DFT results

When a C_O center in hafnon (HfSiO4) is calculated with HSE06, the shortest C–Si bond length, q = -1 is 1.74 Å, the off-center displacement of C (charge state -1) is 0.05 Å, the shortest C–Si bond length, q = -2 is 1.70 Å and the off-center displacement of C (charge state -2) is 0.04 Å.
We ran r²SCAN on C on Si's site in β-MoSi2 (P6222) (remark: this charge state isn't settled) and found that its shortest C–Si bond length, q = -4 is 1.83 Å and its off-center displacement of C (charge state -4) is 1.49 Å.
We ran HSE06 on C on Ge's site in GeSi3 (P-4m2) (an ordered alloy) and found that its shortest C–Si bond length, q = 0 is 2.01 Å and its off-center displacement of C (charge state 0) is 0.01 Å.